First-principles data

Task: estimate the DFT (r2SCAN) result for a (111) slab of PtS (P4_2/m).
Answer: specific surface energy 1.21 J/m²

Task: estimate the DFT (r2SCAN) result for a (101) slab of NaZrSe2 (I4_1/amd).
Answer: specific surface energy 0.38 J/m²

Task: estimate the DFT (r2SCAN) result for a (110) slab of HfPo2O6 (Immm) (remark: perhaps lowered by a distortion).
Answer: specific surface energy 0.70 J/m²

Task: estimate the DFT (r2SCAN) result for the (112) surface of Nb3W (P4/mmm).
Answer: specific surface energy 2.70 J/m²

Task: estimate the DFT (r2SCAN) result for a (14-1) slab of YSbO4 (C2/c).
Answer: specific surface energy 0.92 J/m²

Task: estimate the DFT (r2SCAN) result for a (102) slab of KCu4S3 (P4/mmm).
Answer: specific surface energy 0.28 J/m²

Task: estimate the DFT (r2SCAN) result for a (10-2) slab of K2SnSi3O9·H2O (P2_1/c).
Answer: specific surface energy 1.08 J/m²

Q: What does r²SCAN+rVV10 give for a (001) slab of PtSnSe (Pbca)?
A: The specific surface energy is 0.69 J/m².

Task: estimate the r²SCAN+rVV10 result for a (011) slab of Pt3Hf3Re8Se12S16 (P-1).
Answer: specific surface energy 0.97 J/m²

Task: estimate the DFT (r2SCAN) result for a (321) slab of Ca4Pd3Ag (Im-3m).
Answer: specific surface energy 0.76 J/m²

Q: What does r²SCAN+rVV10 give for the (110) surface of Tl2GaAlTe4 (I-42m) (remark: may be polar)?
A: The specific surface energy is 0.61 J/m².

Q: What does DFT (r2SCAN) give for a (110) slab of YbW4C4 (I4/m)?
A: The specific surface energy is 2.21 J/m².

Task: estimate the DFT (r2SCAN) result for the (102) surface of CuSi2BAs4 (I-4) (remark: may be polar).
Answer: specific surface energy 0.81 J/m²

Task: estimate the DFT (r2SCAN) result for a (103) slab of V2Ru4ZnSn (P4/mmm).
Answer: specific surface energy 2.60 J/m²

Q: What does DFT (r2SCAN) give for the (10-1) surface of La2Si2As2P3H (P21)?
A: The specific surface energy is 0.65 J/m².

Task: estimate the DFT (r2SCAN) result for a (001) slab of Sc4Sb4SeS11 (P1) (remark: may be polar).
Answer: specific surface energy 0.42 J/m²